amorphous In-Ga-Zn-O (In:Ga:Zn = 1:3:2), O atom (bonded to 2 In and 2 Ga; 3.81 Å from the defect) at interstitial H (charge +1; as a hydroxyl; nearest metals Ga at 2.4 Å, Ga at 2.5 Å, Ga at 2.5 Å, Zn at 2.6 Å and In at 3.1 Å)
functional: LAK on r2SCAN geometries
remark: such values missed their lab check; a learned potential made the glass
quadrupole coupling C_Q of ¹⁷O: 4.16 MHz

α-Al₂O₃ [R3̄c], copper–calcium defect pair (Cuᵢ–Ca_Al), charge -1, spin 1/2, about C3 symmetry, nucleus: Cu with 6 O at 2.10 to 2.24 Å and 1 Al at 2.14 Å, part of the defect, 2.14 Å from the atom with the most spin
functional: r2SCAN on HSE06 geometries
remark: transition-metal guests' couplings missed their lab check; this charge is never the stable one; much of the isotropic part may be the PAW potential's error; the orbital term is left out, and may be large
isotropic ⁶³Cu hyperfine coupling a: 2094 MHz

wurtzite AlN [P63mc], Ga on Al's site next to interstitial N, charge +2, spin 1/2, about C1 symmetry, nucleus: N with 4 Al at 1.83 to 1.90 Å, 3.7 Å from the atom with the most spin
functional: hybrid DFT (HSE06)
net p spin on the atom (in its PAW sphere): 0.019 electrons

reaction of SnH₃Cl with H₂ to form SnH₄ and HCl in the gas phase
functional: transition-state theory with Eckart tunneling on PW6B95-D3(BJ)//ωB97X-D3(BJ)
remark: the same calculation in ωB97M-V missed its lab check on rates
log10 of the rate constant in cm³ molecule⁻¹ s⁻¹ (100 °C, high-pressure limit): -37.6
log10 of the rate constant in cm³ molecule⁻¹ s⁻¹ (200 °C, high-pressure limit): -32.0
log10 of the rate constant in cm³ molecule⁻¹ s⁻¹ (300 °C, high-pressure limit): -28.4
log10 of the rate constant in cm³ molecule⁻¹ s⁻¹ (400 °C, high-pressure limit): -25.8

initially bare GaAs(110), after adsorbing 1.5 H per nm², removal of one surface atom as GaH(g), 1.35 nm² cell
functional: RPBE//r2SCAN+rVV10
remark: not checked against measurements; an upper bound
removal energy (at the easiest site found, with any ligands taken from the surface): 2.54 eV

AlAs (aluminum arsenide), vacancy–beryllium defect pair (VAs–BeAl), ground-state configuration in each charge state
functional: DFT (r2SCAN)
remark: not checked against measurements
lowest principal value of the elastic dipole (positive if it expands the crystal) (charge -1, Fermi level at the valence band top): -20.0 eV
middle principal value of the elastic dipole (positive if it expands the crystal) (charge -1, Fermi level at the valence band top): -9.7 eV
highest principal value of the elastic dipole (positive if it expands the crystal) (charge -1, Fermi level at the valence band top): -5.6 eV

clean Co(0001), surface Co atom (bonded to 9 Co, and to Cl of the adsorbate; level with the adsorbate-free surface's top heavy atom; one of 6 alike) beside reacted SOCl2 (split into S (on Co), O (on Co) and 2 × Cl (on Co)), surface coverage 1.19 nm⁻²
functional: r2SCAN ΔSCF on r2SCAN+rVV10 geometries
remark: its calibration, in a metal, may not carry over; other products may be lower; about the mean of a spin-split line
core-level Co 2p3/2 binding energy (from the Fermi level, calibrated to one measured line): 778.26 eV

c-BAs, boron-site yttrium (YB), net charge +2, off-centre Y in the optimised geometry
functional: DFT (r2SCAN)
remark: rough, as its electronic state depends on the k-points
distance from Y to As (the nearest As among the neighbors of Y and of its starting site): 2.51 Å
distance from Y to As (the 2nd to 3rd nearest As among the neighbors of Y and of its starting site): 2.52 Å
distance from Y to B (the 2 nearest B among the neighbors of Y and of its starting site): 2.72 Å
distance from Y to As (the 4th nearest As among the neighbors of Y and of its starting site): 2.90 Å

aminated m-HfO₂(001) (3.8 μ-NH₂ nm⁻², 3.8 μ-OH nm⁻²), intact adsorbed SiF4, surface coverage 0.95 nm⁻²
functional: r2SCAN on r2SCAN+rVV10 geometries
remark: the surface is metastable, as it has a lower form
shift of the vacuum level by the adsorbate (relative to the adsorbate-free surface): 1.28 eV

gas-phase dissociative electron attachment e⁻ + Ti(OMe)4(OMe2) → Ti(OMe)4⁻ + Me2O
functional: ωB97M-V//ωB97X-D3(BJ)
remark: not checked against measurements
thermochemical threshold energy at 0 K: -0.12 eV

ceria (CeO2) [Fm-3m], Li on Ce's site, with the pure elements as reservoirs
functional: hybrid DFT (HSE06)
remark: a hybrid suits this metal reservoir poorly; not checked against measurements
formation energy with Fermi level in mid gap: 10.72 eV
most stable charge with Fermi level in mid gap: -3 e
formation energy with Fermi level at valence band top (charge +3): 8.11 eV
formation energy with Fermi level at valence band top (charge +1): 9.83 eV
formation energy with Fermi level at valence band top (charge 0): 10.90 eV
formation energy with Fermi level at valence band top (charge -3): 16.17 eV

InP (indium phosphide), tin–cadmium defect pair (SnIn–CdIn), charge 0, atom: Sn with 4 P at 2.50 to 2.53 Å, part of the defect
functional: PBEsol ΔSCF on r2SCAN geometries
remark: such values missed their lab check, which had only other elements; one k-point can split like atoms by about 0.3 eV
core-level Sn 3d binding-energy shift (relative to Sn on In's site at charge +1): -0.27 eV

surface reaction SiClCH₃* → CH₃* + SiCl* on the Si termination of HfSi(210) indexed with b < c < a
functional: r2SCAN+rVV10//rev-vdW-DF2
remark: not checked against measurements
reaction energy (each species adsorbed separately): 0.89 eV

m-ZrO₂, zirconium-site copper (CuZr), net magnetization 1 μB (q = -2), 0 μB (q = -3)
functional: DD-r2SCAN
remark: such barriers missed their lab check, and real ones can be far lower
classical capture barrier from the configuration-coordinate curves (electron capture at charge -2): 0.01 eV
Marcus capture barrier (electron capture at charge -2): 0.01 eV

amorphous In-Ga-Zn-O (In:Ga:Zn = 1:3:6), Zn atom (bonded to 4 O; 3.63 Å from the defect) at an O vacancy holding one H (charge +1; as H on metal; the missing O was bonded to 4 Zn; nearest metals Zn at 2.0 Å, Zn at 2.0 Å, Zn at 2.9 Å, Zn at 2.9 Å and Zn at 3.3 Å)
functional: DFT (r2SCAN)
remark: not checked against measurements; a learned potential made the glass; without the cell's charged background, about 0.2 eV higher per unit of positive charge; with the core hole its sign may differ
initial-state Zn 1s binding-energy shift (relative to its element's mean in the defect-free film): 0.01 eV
initial-state Zn 1s binding-energy shift (relative to the same atom without the defect): 0.01 eV

reaction Zn(C2H5)2* → Zn(C2H5)* + C2H5* on Ir(111) precovered with 1.9 hfac per nm², 1.61 nm² cell, hfac: hexafluoroacetylacetonate
functional: harmonic transition-state theory on r2SCAN+rVV10//rev-vdW-DF2
remark: the same calculation in rev-vdW-DF2 missed its lab check on clean surfaces' barriers; may be too fast, as any rise to the separated fragments isn't counted; further bonds break past the saddle
log10 of the forward rate constant in s⁻¹ (200 °C): 11.8
log10 of the forward rate constant in s⁻¹ (300 °C): 11.9
log10 of the forward rate constant in s⁻¹ (400 °C): 11.9
log10 of the reaction probability per collision from the gas (300 °C, if the layer doesn't block it): 0.0

Janus monolayer of SnS-type Si₂SSe with the SiS half above and the SiSe half below, in a form with the cell's two metals shifted opposite ways, on the polar form's lattice
functional: DFT (PBEsol)
remark: not checked against measurements; the gap closes away from the polar form, so it's sensitive to the k-mesh; the gap closes, so it's sensitive to the k-mesh
energy relative to the polar form: 235.22 meV per 4-atom cell

H at an O vacancy near the interface of a Hf₀.₅Zr₀.₅O₂/SiO₂ stack on Si(001), 0.1 Å into the amorphous SiO2 from interface 2, the first interface of SiO2 with Hf0.5Zr0.5O2
functional: HISS
remark: one site in one model; not checked against measurements
binding energy (positive if bound) relative to a free H atom (charge +1 before and after): 3.69 eV
binding energy (positive if bound) relative to a free H atom (Fermi level at the VBM of Si): 2.63 eV
binding energy (positive if bound) relative to a free H atom (Fermi level at mid-gap of Si): 3.34 eV
binding energy (positive if bound) relative to a free H atom (Fermi level at the CBM of Si): 3.60 eV

WN (tungsten nitride) [Pm3̄m], tantalum interstitial defect (Taᵢ)
functional: PBEsol on r2SCAN geometries
remark: not checked against measurements
solution energy (against bulk Ta): -0.97 eV

ordered Mg₀.₂₅Zn₀.₇₅Se [P4̄3m], zinc-site ruthenium (RuZn), ordered alloy
functional: DFT (r2SCAN)
remark: the spin is unsure
local moment on the Ru atom (charge -1, in its PAW sphere): 2.29 μB

reaction IrF₆* → IrF₅* + F* on Si-terminated IrSi(011) (axes b < a < c) precovered with 19.1 Ir per nm², in-plane cell area 1.57 nm²
functional: RPBE//rev-vdW-DF2
remark: the surface itself rearranges; the top lies below the separated reactants or products
activation barrier from the adsorbed reactant: -0.39 eV
energy of the transition state relative to the gas-phase reactant: -1.36 eV

elementary step *SiBrI₂ → *SiI₂ + *Br on tetragonal-phase MoSi₂(110) with mixed Mo/Si termination
functional: rev-vdW-DF2
remark: not checked against measurements
reaction energy (each species adsorbed separately): -0.12 eV

single Y atom adsorbed on a free-standing 1H-MoS₂ monolayer containing one substitutional Re at one Mo site, at the saddle point for penetration through the sheet
functional: r2SCAN+rVV10
shortest Y-Mo distance: 2.92 Å
deformation energy of the sheet: 8.47 eV

cubic Sc₂O₃ [Ia3̄], scandium vacancy (VSc), Sc site with 6 O ligands, mean bond length 2.12 Å, net spin moment 1 μB when the charge is +2 and 0 μB when it is +1
functional: DD-r2SCAN
remark: the same atoms are lower as another defect; the spin is unsure; may be a broken-symmetry spin state
mass-weighted displacement ΔQ between the charge states (+2/+1): 2.08 amu^½ Å
largest displacement of an atom between the charge states (+2/+1): 0.18 Å

HfSiO4 [I41/amd], La on Hf's site next to Ti on Hf's site, charge +1, spin 1, about C1 symmetry, nucleus: La with 8 O at 2.31 to 2.46 Å, part of the defect, 4.83 Å from the atom with the most spin
functional: hybrid DFT (HSE06)
net spin on the atom (in its Voronoi cell): 0.007 electrons
net s spin on the atom (in its PAW sphere): 0.001 electrons
net p spin on the atom (in its PAW sphere): 0.006 electrons
net f spin on the atom (in its PAW sphere): 0.001 electrons

surface reaction CHCHCHC_ads → CCHCHC_ads + H_ads on single-crystal Rh(100)
functional: rev-vdW-DF2
C-H distance in the transition state (breaking bond): 1.48 Å
magnitude of the transition state's imaginary frequency (rigid slab): 693 cm-1
net Bader charge on the adsorbate in the transition state: -0.68 e
zero-point correction to the forward barrier: -0.14 eV

pristine bixbyite-type In₂O₃(111), Si atom (in Cl2HSi; bonded to H and 2 Cl, and to O of the surface) of reacted SiHCl3 (split into Cl2HSi (on O) and Cl (on In)), surface coverage 0.56 nm⁻²
functional: PBEsol ΔSCF on r2SCAN+rVV10 geometries
remark: not checked against measurements; other products may be lower
core-level Si 2p3/2 binding-energy shift (relative to Si bonded to H and 3 Cl in gaseous SiHCl3): -1.33 eV

aqueous species Co(C₂H₂N₃)(C₂H₃N₃)(H₂O)₄⁺, octahedral, quartet, ligand bound by 2 ring N, protonated at ring N; ligand, in any protonation state: 1,2,4-triazole
functional: ωB97M-V/SMD//B3LYP-D4 with no outer waters
intrinsic atomic orbital charge on Co: 1.39 e
intrinsic atomic orbital charge on the C2H3N3 ligand: 0.17 e
intrinsic atomic orbital charge on the C2H2N3 ligand: -0.76 e
mean intrinsic atomic orbital charge per water ligand: 0.05 e
intrinsic atomic orbital charge on the most positive H: 0.431 e
spin population on Co: 2.78

TS for inward diffusion of B at Cu(110), 1.8 B atoms per nm², between the lowest-energy site up to 2.15 Å below the surface and the lowest-energy site 2.15–4.3 Å below it
functional: rev-vdW-DF2
height of B above the clean surface's top atoms: -2.95 Å
distance from B to the nearest Cu: 1.93 Å
Bader charge of B: -0.16 e

ordered In₀.₅Al₀.₅P [P4̄m2], aluminum-site tantalum (TaAl), atoms exchanged with reservoirs of the pure elements
functional: r2SCAN with HSE06 band edges
remark: not checked against measurements
formation energy with Fermi level in mid gap: 2.27 eV
most stable charge with Fermi level in mid gap: 1 e

dissociation of adsorbed Si₃H₈ into SiH₃SiHSiH₃* and H* on Si-terminated CoSi₂(111) bearing 1.3 ⁱPr-amd per nm², 1.49 nm² cell, iPr-amd: N,N'-diisopropylacetamidinate
functional: optB88-vdW//rev-vdW-DF2
remark: the same calculation in rev-vdW-DF2 missed its lab check on clean surfaces' barriers
activation barrier from the adsorbed reactant: 0.77 eV
energy of the transition state relative to the gas-phase reactant: 0.21 eV

a-Ga-Zn-O (cation ratio Ga:Zn = 1:1), O atom (bonded to 2 Ga and 1 Zn; 3.16 Å from the defect) at interstitial H (charge -1; as a hydroxyl; nearest metals Zn at 2.5 Å, Zn at 2.6 Å, Zn at 3.0 Å, Ga at 3.0 Å and Zn at 3.2 Å)
functional: HSE06 on r2SCAN geometries
remark: such values missed their lab check; a learned potential made the glass; metals trap two of the electrons
quadrupole coupling C_Q of ¹⁷O: 6.08 MHz